Calculated properties

DFT-r2SCAN run on interstitial H near the SiO2/Si0.75Ge0.25(001) interface, with the Si0.75Ge0.25 strained to Si, on the a-SiO2 side, 5.4 Å from interface 1, bonds: 1 O at charge +1, 1 Si at charge -1 (remark: one site in one model; shallow levels aren't counted; its depth differs with its charge) finished: equilibrium trap charge state with the Fermi level at E_v of Si0.75Ge0.25 = 1 e, thermodynamically stable charge state at E_F = E_CBM in Si0.75Ge0.25 = -1 e
DFT-HSE06 run on a Si vacancy with added 2 H near the interface of HfO2/SiO2 on Si0.75Ge0.25(001) strained to Si, 3.1 Å into the Si0.75Ge0.25 from interface 1, the upper (001) face of Si0.75Ge0.25 against SiO2 (remark: one site in one model; shallow levels aren't counted) finished: equilibrium trap charge state with the Fermi level at E_v of Si0.75Ge0.25 = 0.00 e, thermodynamically stable charge state at E_F = E_CBM in Si0.75Ge0.25 = -1 e
DFT-HSE06 run on interstitial H near the interface of pseudomorphic Si0.75Ge0.25 on Si(001), 8.3 Å into the Si0.75Ge0.25 from interface 1, bonded to 2 Si at charge +1, bonded to 1 Si at charge -1 (remark: one site in one model; shallow levels aren't counted) finished: equilibrium trap charge state with the Fermi level at E_v of Si0.75Ge0.25 = 1 e, thermodynamically stable charge state at E_F = E_CBM in Si0.75Ge0.25 = -1 e